Computed values

| compound | space group | case | method | remark | result |
|---|---|---|---|---|---|
| Al1 In1 | R-3m | Ga_In, site fraction 1/16 | PW91 | doubtful: it includes the strain energy of another functional's geometry | substitution energy -0.19 eV |
| Hg3 S4 Se2 Zn3 | P1 | - | r2SCAN+D3(BJ)-ATM | - | volume 23.3 Å³/atom |
| Ge1 O8 Si2 Sn1 | Pmmm | - | SevenNet-0 (machine-learned potential) | - | formation energy -2.00 eV/atom |
| rutile vanadium(IV) oxide | P4_2/mnm | - | PBE | - | density of states within about 0.2 eV of the Fermi level 0.512 states/eV per atom; spin polarisation near the Fermi level 96.57 %; largest spin moment on one atom 0.839 μB |
| Fe3 Pd1(110) surface | Fm-3m | 4.1 Å thick layer | PBE | - | density of states within about 0.2 eV of the Fermi level 0.945 states/eV per atom; spin polarisation near the Fermi level -64.23 %; largest spin moment on one atom 2.996 μB |
| Mo2V2Se3Te5 | Pm | sheet, 1 layer | PET-OMat-S (machine-learned potential) | doubtful: it includes the strain energy of another functional's geometry | formation energy -0.37 eV/atom |
| silver tetrathioarsenate (Ag3AsS4) | P-43m | Ge_As, site fraction 1/4 | PBE | doubtful | density of states within about 0.4 eV of the Fermi level 0.244 states/eV per atom |
| epsilon-Ag3Sn(100) surface | Pmmn | 7.3 Å thick layer | PBE | - | surface energy 0.58 J/m2 |